First-principles data

[transition-state theory on RPBE//r²SCAN+rVV10] W(110) at a terrace loading of 3.5 F/nm², etch step *WOF2 + *F → WOF3(g) (the W is an adatom, and takes F from the terrace), 1.13 nm^2 surface supercell (remark: not checked against measurements; a higher saddle may lie on the way; the products lie above the transition state): log10 of the rate constant of crossing the barrier in s⁻¹ (25 °C) = 2.2, log10 of the rate constant of crossing the barrier in s⁻¹ (250 °C) = 6.8, log10 of the rate constant of crossing the barrier in s⁻¹ (600 °C) = 9.3
[r2SCAN meta-GGA] an O vacancy with added 2 H near the interface of amorphous Al2O3 on amorphous InGaZnO4, 0.7 Å into the amorphous InGaZnO4 from interface 2 (remark: one site in one model; the passivant doesn't stay bonded at the defect; its depth differs with its charge; this method missed its lab check): O-H bond length (charge state +4) = 0.973 Å, harmonic O-H stretch wavenumber (charge state +4) = 3556 cm-1, anharmonic O-H stretch wavenumber (charge state +4) = 3318 cm-1, harmonic O-D stretch wavenumber (charge state +4) = 2589 cm-1, anharmonic O-D stretch wavenumber (charge state +4) = 2463 cm-1
[optB88-vdW//rev-vdW-DF2] surface reaction CH3CCHCCH(ads) + O(ads) → CH2CCHCCH(ads) + OH(ads) on Mo(321) (remark: the same calculation in rev-vdW-DF2 missed its lab check): activation barrier from the separately adsorbed reactants = 1.69 eV
[PBEsol (partly with r²SCAN force constants) + T-matrix and Boltzmann transport] sapphire (aluminum(III) oxide), In_Al defect, off-centre In configuration, q = -2, n_def = 1 × 10^20 cm^-3, phonon–electron scattering omitted (remark: the same calculation in r2SCAN missed its lab check on dopants that give free carriers): mean phonon-defect scattering rate from the mass change alone (2 THz) = 1.2 ns⁻¹, mean phonon-defect scattering rate from the mass change alone (3 THz) = 11 ns⁻¹, mean phonon-defect scattering rate from the mass change alone (4 THz) = 100 ns⁻¹, mean phonon-defect scattering rate from the mass change alone (6 THz) = 130 ns⁻¹, mean phonon-defect scattering rate from the mass change alone (8 THz) = 72 ns⁻¹, mean phonon-defect scattering rate from the mass change alone (12 THz) = 38 ns⁻¹
[DD-PBE0 on HSE06 geometries] c-diindium trioxide, N_i defect, charge +1, spin 1, about C1 symmetry, nucleus: In with 5 O at 2.07 to 2.22 Å and 1 N at 2.42 Å, 2.42 Å from the atom with the most spin: quadrupole coupling eQVzz/h of ¹¹⁵In = 138 MHz, net spin on the atom (in its Voronoi cell) = 0.019 electrons
[r²SCAN+rVV10//rev-vdW-DF2] the reaction cyclo[CCHCHCHCHCH]* + O* → cyclo[CCCHCHCHCH]* + OH* on Ru(0001) (remark: not checked against measurements): reaction energy (each species adsorbed separately) = 1.31 eV
[HSE06-D3//r²SCAN+rVV10] 3-hexyne adsorbed on Si(100)-(2×1), with one Cl on each dimer atom, undissociated, 0.85 molecules/nm² (remark: not checked against measurements; at best metastable, as a reacted form is lower in r2SCAN+rVV10): adsorption energy (negative if bound) = -0.43 eV
[RPBE//rev-vdW-DF2] AlBr2* → AlBr* + Br* on the Al-terminated Al3Ti(110) surface: activation barrier from the adsorbed reactant = 0.30 eV
[DFT (PBEsol)] isolated Cu adatom on one Ru layer pseudomorphic with Ta(110) (remark: the same calculation in r2SCAN+rVV10 missed its lab check on metal adatoms; the clean slab's structure differs between functionals; the added element's arrangement is assumed): adsorption energy from the free atom (negative if bound) = -3.888 eV
[r²SCAN ΔSCF] low-density non-crystalline InGaZnO4 (mass density 5.53 g/cm³), O atom (of a hydroxyl; neighbours Zn at 1.99 Å (which has 4 O), Ga at 2.07 Å (5 O), In at 2.22 Å (3 O); H at 0.970 Å; 0.97 Å from the defect) at interstitial H (charge -1; as a hydroxyl; nearest metals Zn at 2.5 Å, Ga at 2.6 Å, In at 2.7 Å, Zn at 2.8 Å and Ga at 3.0 Å) (remark: a learned potential made the glass; the structure isn't a minimum in HSE06; metals trap two of the electrons, and in HSE06 such forms are almost never as stable as charge +1; includes a lasting rearrangement of the glass; without the cell's charged background, about 0.2 eV higher per unit of positive charge): core-level O 1s binding-energy shift (relative to its element's mean in the defect-free film) = 2.20 eV
[r²SCAN+rVV10] H-covered 4H-SiC(0001), reaction Al(CH3)3(g) + H* → Al(CH3)2* + CH4(g) (exchange with a surface group; the two bonds swap partners) at a surface Si atom, periodic surface cell, 0.98 nm² (remark: not checked against measurements): activation barrier (from the adsorbed state) = 1.57 eV, transition-state energy (relative to the separated reactants) = 1.19 eV, reverse barrier (from the adsorbed products) = 1.62 eV, overall barrier (largest rise from any state to a later one, desorption included) = 1.57 eV
[r²SCAN + Landauer transport] Cl substituting for Co at the Σ3 (112)[1-10] symmetric tilt grain boundary in fluorite CoSi2, 2.89 solute atoms per nm² (remark: this method missed its lab check on pure metals' clean boundaries; the solute changed the boundary's structure; may not be converged): specific resistance added to the clean boundary's = 0.68 fΩ m², specific resistance = 2.39 fΩ m², mean electron reflection probability = 66.0 %, Landauer conductance per area = 0.2762 ×10¹⁵ S/m²
[r²SCAN-D4//ωB97X-D3(BJ)] the gas-phase dissociative ionization e⁻ + Sn(tBu)(NMe2) → Sn(NMe2) + tBu⁺ + 2 e⁻ (remark: not checked against measurements): thermochemical threshold energy at 0 K = 8.41 eV
[r²SCAN+rVV10] initially bare α-quartz SiO2(0001), closed by siloxane bridges, after adsorbing 2.8 HBr per nm², 1.44 nm² cell (remark: a rebuilt layer, which a real surface needn't reach): highest occupied level of the slab's upper half (relative to vacuum) = -7.91 eV, lowest unoccupied level of the slab's upper half (relative to vacuum) = -2.14 eV
[HSE06 hybrid DFT] beta-trisilicon tetranitride (space group #176), V_N-V_Si associate, charge 0, spin 1/2, on the N site with 3 Si at a mean 1.73 Å, about Cs symmetry, nucleus: N with 2 Si at 1.71 Å, with the most spin: net p spin on the atom (in its PAW sphere) = 0.495 electrons
[CCSD(T)//PBE0-D3(BJ)] gas-phase reaction Te(SiMe3)2 + NH3 → Te(SiMe3)(NH2) + SiHMe3 (remark: not checked against measurements; the barrier from the reactants' complex may be much higher): activation enthalpy at 298 K (one step, from separated reactants) = 316.0 kJ/mol
[r2SCAN meta-GGA] amorphous In-Ga-Zn-O (In:Ga:Zn = 1:1:2), Zn atom (bonded to 4 O; 2.59 Å from the defect) at an O vacancy (charge 0; the missing O was bonded to 2 In and 2 Zn; nearest metals Zn at 1.7 Å, In at 1.8 Å, In at 2.5 Å, Zn at 2.6 Å and Zn at 3.5 Å) (remark: such values missed their lab check; a learned potential made the glass): quadrupole coupling C_Q of ⁶⁷Zn = 22.2 MHz, field-gradient asymmetry η = 0.17
[r²SCAN+rVV10] slab model of the tetragonal ZrO2 (101) surface (P42/nmc, free-standing, 8 cation layers), Miller indices based on a 3.6 × 3.6 × 5.2 Å unit cell, relaxed in-plane lattice constants, areas taken before relaxation, unpassivated (remark: not checked against measurements): spacing between cation layers 1 and 2 (counted from the surface, mean of both faces) = 2.968 Å, spacing between cation layers 2 and 3 (counted from the surface, mean of both faces) = 3.028 Å, spacing between cation layers 3 and 4 (counted from the surface, mean of both faces) = 3.037 Å, spacing between cation layers 4 and 5 (counted from the surface, mean of both faces) = 3.038 Å
[HSE06 hybrid DFT] Ni-for-Mo substitution in a freestanding 2H-phase MoSe2 monolayer (remark: a hybrid suits the metal reservoir poorly; not checked against measurements): formation energy when neutral (from fcc Ni and bcc Mo) = 4.01 eV
[r2SCAN meta-GGA] Sr-doped polar orthorhombic HfO2 (Pca2₁) with Sr on 3.12% of cation sites and charge-compensating vacancies on 1.56% of O sites, (001) film, -2% biaxial strain, Hf31SrO63 SQS cell, homogeneous polarization switching via the tetragonal phase (remark: the same calculation in r2SCAN+rVV10 missed its lab check; the tetragonal structure is distorted; real films switch at far lower fields): intrinsic coercive field from the path's steepest slope (forward) = 23.7 MV/cm, intrinsic coercive field from the path's steepest slope (backward) = 13.4 MV/cm
[B2GP-PLYP-D3(BJ)//ωB97X-D3(BJ)] gaseous HfF(NMe2)2, name: bis(dimethylamido)fluorohafnium (remark: not checked against measurements): vertical ionization energy = 6.09 eV, adiabatic ionization energy = 5.92 eV, vertical electron affinity = 0.38 eV, adiabatic electron affinity = 0.40 eV, anion vertical detachment energy = 0.52 eV
[a collision-limit estimate on ωB97M(2)//PBE0-D3(BJ)] gas-phase reaction BMe2(CF3) → BMe(CF3) + Me (remark: not checked against measurements): log10 of an upper bound on the high-pressure rate constant in s⁻¹ (200 °C) = -32.0, log10 of an upper bound on the high-pressure rate constant in s⁻¹ (300 °C) = -23.2, log10 of an upper bound on the high-pressure rate constant in s⁻¹ (400 °C) = -16.9
[HSE06 hybrid DFT] gallium mononitride, Mg_Ga-F_i associate, lowest-energy configuration for each charge state (remark: not checked against measurements): transition level above the valence band top at a hydrostatic volume change of -1.5% (0/-1) = 1.273 eV, transition level above the valence band top at a hydrostatic volume change of +1.5% (0/-1) = 1.277 eV, transition level above the valence band top at -2% biaxial strain in the (001) plane (0/-1) = 1.319 eV, transition level above the valence band top at +2% biaxial strain in the (001) plane (0/-1) = 1.093 eV, transition level above the valence band top at -1% strain under uniaxial stress along [100] in the most favourable orientation (0/-1) = 1.250 eV, transition level above the valence band top at +1% strain under uniaxial stress along [100] in the most favourable orientation (0/-1) = 1.224 eV
[r²SCAN+rVV10] Mo6/Ag(111), energetically best mounded or standing shape: shortest Mo-Mo distance within the cluster = 2.31 Å, shortest distance to a surface Ag atom = 2.77 Å, net Bader charge on the cluster = 1.21 e, net Hirshfeld spin moment on the cluster = 1.4 μB, adhesion energy against the free cluster frozen in this shape (positive if bound) = 8.76 eV
[r²SCAN ΔSCF on HSE06 geometries] SiO2 on the basal planes of 4H-SiC, C atom (bonded to 1 C at 1.47 Å and 3 Si at 1.83 to 1.92 Å; bonded to the added C; 3.4 Å into the 4H-SiC from the interface at the C face (000-1) of 4H-SiC) at interstitial C (charge -1; spin moment 1 μB; 2.2 Å into the 4H-SiC from the interface at the C face (000-1) of 4H-SiC) in a stack (remark: atoms' shifts narrowly missed their lab check; one small model of the interface; the mean of any spin-split line): core-level C 1s binding-energy shift (relative to the same atom without the defect) = -0.44 eV
[HSE06 hybrid DFT] Be/O co-substituted wurtzite GaN (4.17% of cation sites Be, 4.17% of anion sites O), σ = 0, single SQS configuration, Ga46Be2N46O2 (remark: this method missed its lab check): calculated band gap (counting any defect levels) = 3.29 eV
[harmonic transition-state theory on rev-vdW-DF2] reaction RuCl4* + H* → RuCl3* + HCl* on Al-terminated RuAl(100) (remark: this method missed its lab check on barriers; a bond is so stretched that an adsorbate may be little more than its pieces; only an estimate, as no saddle converged): log10 of the backward rate constant in s⁻¹ (300 °C, per site at unit coverages) = 3.0
[r²SCAN with spin–orbit coupling + Boltzmann transport with a constant mean free path] Nb4V2Si5 (space group Ibam), r2SCAN structure, axes c < a < b (remark: the same calculation in r2SCAN missed its lab check; a component's sign depends on the scattering that is assumed): ordinary weak-field Hall coefficient at 295 K (negative if electron-like) (field along a) = -2.64 ×10⁻¹⁰ m³/C, ordinary weak-field Hall coefficient at 295 K (negative if electron-like) (field along b) = -2.07 ×10⁻¹⁰ m³/C, ordinary weak-field Hall coefficient at 295 K (negative if electron-like) (field along c) = 0.404 ×10⁻¹⁰ m³/C, ordinary weak-field Hall coefficient at 295 K (negative if electron-like) (averaged over directions) = -1.44 ×10⁻¹⁰ m³/C
[DFT-LDA] Ga-doped polar orthorhombic ZrO2 (Pca2₁) with Ga on 12.5% of cation sites and charge-compensating vacancies on 3.12% of O sites, zero external stress, single Zr28Ga4O62 SQS cell, concerted ferroelectric switching by O migration across the cation layers via Pbcm (remark: not checked against measurements; the polar phase is strongly distorted; includes an atom's hop to another site): switching barrier = 134.9 meV per formula unit, energy of the reversed state relative to the start, with the dopants left in place = 22.7 meV per formula unit, spontaneous polarization (half the charge switched along c) = 78.8 μC/cm²
[B2GP-PLYP-D3(BJ)//ωB97X-D3(BJ)] gas-phase dissociative ionization e⁻ + TiCp2Me → TiCp2⁺ + CH3 + 2 e⁻ (remark: not checked against measurements): thermochemical threshold energy at 0 K = 7.85 eV
[PBEsol ΔSCF on r²SCAN+rVV10 geometries] bare TiN(100), surface N atom (bonded to 5 Ti, and to N of the adsorbate; level with the adsorbate-free surface's top heavy atom) beside reacted NF3 (split into N (on N and Ti) and 3 × F (on Ti)), coverage 0.86 per nm² (remark: its lab check passed, but had no case like this; other products may be lower): core-level N 1s binding energy (from the Fermi level, calibrated to one measured line) = 398.47 eV, core-level N 1s binding-energy shift (relative to the substrate's own line) = 1.04 eV
[ωB97M-V/SMD//B3LYP-D4 with no outer waters] the aqueous conversion of [GeF2(OH)2(H2O)2] (octahedral, singlet) to [GeF2(OH)2(H2O)] (trigonal bipyramidal, singlet), balanced by liquid water (remark: not checked against measurements): standard Gibbs energy change at 25 °C = -16.9 kJ/mol